| formula | space group | case | method | remark | result |
|---|---|---|---|---|---|
| LiNbIrTl intermetallic | F4̄3m | - | PET-MAD-S 1.6+D3(BJ) (machine-learned potential) | without LO-TO splitting | highest zone-center phonon 356 cm-1 |
| BaRhSi₂ (barium rhodium silicide) | R3̄m | - | GGA-PBEsol | - | density of states within about 0.2 eV of the Fermi level 0.694 states/eV per atom; mean Fermi velocity 3.842 10⁵ m/s; shear modulus (Hill average) 37.75 GPa; Young's modulus (Hill average) 99.13 GPa; elastic constant C11 172.0 GPa; elastic constant C12 92.78 GPa |
| NbRu₂Al intermetallic | Fm3̄m | - | optB88-vdW | - | density of states within about 0.2 eV of the Fermi level 0.078 states/eV per atom |
| FeGa₂Te₄ (iron gallium telluride) | P4̄2m | -1.2% [001] uniaxial strain | TM | not the ground state | density of states within about 0.2 eV of the Fermi level 0.124 states/eV per atom; spin polarisation near the Fermi level 13.73 %; largest spin moment on one atom 3.200 μB |
| Pb₂CdSnSe₄ (lead cadmium tin selenide) | R3̄m | - | r2SCAN+rVV10 | - | formation energy -0.60 eV/atom |
| BaAu₂Sn₂ intermetallic | I4/mmm | +3% shear deformation between [110] and [001] | SCAN | - | density of states within about 0.2 eV of the Fermi level 0.426 states/eV per atom |
| W₃Ti intermetallic | Fm3̄m | using the W₃Mo cell parameters | mBEEF | doubtful | density of states within about 0.2 eV of the Fermi level 0.757 states/eV per atom |
| InGa₆P₇ (indium gallium phosphide) | I4̄m2 | using the InGa₆As₇ cell parameters | GW (G0W0 from r2SCAN) | - | calculated band gap 1.53 eV |
| palladium diantimonide | Pnnm | - | GGA-PBEsol | - | bulk modulus 98 GPa |
| Ga2NSb | Pmc21 | +2.4% uniaxial strain along [100] | GGA-PBEsol | - | density of states within about 0.2 eV of the Fermi level 0.199 states/eV per atom; energy relative to the unstrained cell 2.441 meV/atom; uniaxial stress, positive in tension 1.829 GPa |
| Ti2TaAl3 | Pmmm | - | r2SCAN-L | - | density of states within about 0.2 eV of the Fermi level 0.612 states/eV per atom |
| AcAgOSe | P4/nmm | +1.5% biaxial strain parallel to (110) | LDA | - | energy relative to the unstrained cell 3.363 meV/atom; mean in-plane stress, positive in tension 1.864 GPa |
| Cr₆AlSi (chromium aluminum silicide) | P4/mmm | - | r2SCAN+rVV10 | doubtful | volume 12.6 Å³/atom |
| LuBiV₂O₈ (lutetium bismuth vanadium oxide) | I4̄ | - | HSE | without LO-TO splitting | highest zone-center phonon 865 cm-1 |
| ReNi₂ intermetallic | Cmcm | - | SevenNet-0 (machine-learned potential) | - | bulk modulus 267 GPa |
| NaRa₂O₆Br | Fm3̄m | -1.5% biaxial strain parallel to (001) | N12-SX | without LO-TO splitting | highest zone-center phonon 677 cm-1 |